{"formula": "3C-SiC", "case": "lithium-for-silicon substitution, neutral, 3 unpaired electrons", "xc": "PBEsol (partly with r²SCAN force constants) + T-matrix", "remark": "not checked against measurements; leaves out scattering by the defect's spin or reorientation; the change in the bonds probably reaches beyond the atoms calculated; from a small supercell, whose images affect the defect strongly", "lowest frequency of resonant phonon scattering, identified from phase shifts, sharp or broad [THz]": 6.6}
{"formula": "BN", "sg": "F-43m, #216", "case": "nickel interstitial defect, neutral", "xc": "r²SCAN + T-matrix", "remark": "not checked against measurements; rough, as a distortion around the defect is nearly unstable", "lowest frequency of resonant phonon scattering, identified from phase shifts, sharp or broad [THz]": 2.8}
{"formula": "C", "sg": "Fd-3m", "case": "Mo on C's site, charge -1, 1 unpaired electron", "xc": "HSE06 (partly with r²SCAN force constants) + T-matrix", "remark": "not checked against measurements; leaves out scattering by the defect's spin or reorientation; rough, as its electronic state depends on the k-points; the force constants are rough", "lowest frequency of resonant phonon scattering, identified from phase shifts, sharp or broad [THz]": 5.3}
{"formula": "ZnInGaO4", "sg": "R3m, #160", "case": "fluorine-for-oxygen substitution, ordered model, (1 Ga + 3 Zn)-coordinated O site, charge +1", "xc": "HSE06 (partly with r²SCAN force constants) + T-matrix", "remark": "not checked against measurements; the defect's scattering is probably a little low; a charged defect's resonance can depend on the cell's size; the real, disordered material conducts heat much less well", "lowest frequency of resonant phonon scattering, identified from phase shifts, sharp or broad [THz]": 2.5}
{"formula": "beta-Si3N4", "sg": "P6_3/m, #176", "case": "zinc-for-silicon substitution, charge -2", "xc": "HSE06 (partly with r²SCAN force constants) + T-matrix", "remark": "not checked against measurements; the defect's scattering is probably a little low; a charged defect's resonance can depend on the cell's size; this method makes the pure crystal's conductivity far too high", "lowest frequency of resonant phonon scattering, identified from phase shifts, sharp or broad [THz]": 4.6}